r2SCAN gives a sheet of Sn3SSe5 an a of 3.810 Å, a cell length b of 19.78 Å and a thickness between the outermost atoms of 3.192 Å.
LDA predicts that a free-standing 2D crystal of HfSn₂Se₆ (space group C2/m, #12) (2L) has a calculated minimum direct band gap of 0.637 eV.
PBEsol predicts that Si_Al in TiCuAl₄ (space group I4/mmm, #139) (1/16 substitution) has an a of 6.282 Å, a cell parameter along the c axis of 5.486 Å, a mean distance between the dopant and its 6 nearest neighbours of 2.633 Å and a relative change in volume per atom of -1.357 %.
SCAN predicts that Hf_Sc (site 1 of 2) in Sc₃In₂N₅ (space group C2/m, #12) (1/9 substitution) has a calculated widest gap in the density of states around EF of 1.782 eV and a calculated energy gap between occupied and unoccupied states of 0.000 eV.
PET-OMat-S (machine-learned potential) predicts that ZrWC₂ (space group P-6m2, #187) has a compression modulus of 267 GPa.
HSE06@PBE gives the (0001) SiSn surface (space group P-6m2, #187) (7.0 Å thick hydrogen-passivated film) a calculated minimum direct band gap of 1.052 eV.
PBEsol predicts that the (1 0 0) PdNiSn₂ surface (space group Pmn2₁, #31) (slab thickness = 7.7 Å) has a mean NN distance of 2.555 Å, a slab thickness between the outermost nuclei of 5.938 Å and a minimum distance between any two atoms of 2.491 Å.
r2SCAN gives the (11-20) surface of Al2PAs (space group R3m) (3.9 Å film) (remark: doubtful: it includes the strain energy of another functional's geometry) a specific surface energy of 0.75 J/m².